ZrHfGe2O8 (I-4, #82) by PBE → average electron effective mass 0.83 m_e
Cr2BiYO6 (R3, #146), (0001) in-plane biaxial strain of +3.6% by PBE → V/N 13.0 A^3/atom
Pb4MgSnTe6 (P-3m1) by PBEsol (remark: doubtful) → average electron effective mass 0.19 m_e
In2GaAlSb4 (Cm) by PET-OMat-S (machine-learned potential) → compression modulus 40 GPa
fcc calcium, at p = 4 GPa by vdW-DF-cx → DOS near E_F (about ±0.2 eV) 1.008 states/eV per atom
Ni2Pd2SiGe3 (Pm, #6) by PBEsol → DOS near E_F (about ±0.2 eV) 0.303 states/eV per atom
scandium aluminate (R3, #146) by SevenNet-l3i5 (machine-learned potential) → compression modulus 160 GPa; vs observed: ScAlO3 (orthorhombic perovskite, Pnma): bulk modulus 232 GPa (298 K)
ZrTa3Si4 (Cmc21) by MACE-MPA-0 (machine-learned potential) → Voigt–Reuss–Hill shear modulus 95.51 GPa, polycrystalline Young's modulus (Hill) 243.3 GPa, ν_H 0.274, polycrystalline longitudinal elastic wave velocity v_l 5.575 km/s, polycrystalline transverse sound velocity 3.113 km/s, Debye temperature (elastic) 411.9 K
CsCl-type SiRu (Pm-3m, #221) by PBEsol → V/N 12.4 A^3/atom
Na2KS3 (Amm2), +0.75% uniaxial strain along [100] by PBE → computed E_gap 1.12 eV
Sn2GeSeTe2 (P3m1, #156) by LDA → min. optical phonon freq. at Γ (imag. as negative) 52.95 cm-1
WTaS2Te2 (P-6m2, #187) by r2SCAN+D3(BJ) → formation energy from the elements -0.66 eV atom⁻¹